Calculated properties

Sc2Y2AlN5 [R3m, no. 160]
functional: MACE-MPA-0 (machine-learned potential)
E_f: -1.61 eV/atom

In2PAs [F-43m, no. 216]
functional: MACE-MPA-0 (machine-learned potential)
E_f: -0.23 eV/atom

MnAs2O6 [P-31m, no. 162]
functional: MS2
remark: doubtful: it includes the strain energy of another functional's geometry
E_f: -1.51 eV/atom

HfZr2TiO8 [Amm2, no. 38]
functional: GGA-PBEsol
E_f: -3.41 eV/atom

Al2BiAs [P-4m2, no. 115]
functional: GGA-PBE
E_f: -0.15 eV/atom

Cr5Te8 [P-3m1, no. 164]
functional: LAK
remark: doubtful: it includes the strain energy of another functional's geometry
E_f: -0.31 eV/atom

NaAg2SbS4 [I-42m, no. 121]
functional: RPBE
remark: doubtful: it includes the strain energy of another functional's geometry
E_f: -0.24 eV/atom

HfZr4N5 [I4/m, no. 87]
functional: SCAN
remark: doubtful: it includes the strain energy of another functional's geometry
E_f: -1.99 eV/atom

CuSnP2 [I-42d]
functional: optB86b-vdW
remark: doubtful: it includes the strain energy of another functional's geometry
E_f: 0.00 eV/atom

CuSe3 [P4/mmm, no. 123]
functional: r2SCAN+D3(BJ)
remark: doubtful: it includes the strain energy of another functional's geometry
E_f: 0.15 eV/atom

ReMoO6 [P4/mmm, no. 123]
functional: GGA-PBEsol
remark: doubtful
E_f: -1.82 eV/atom

Ca2CdZnO4 [Pmm2]
functional: GGA-PBEsol
E_f: -2.10 eV/atom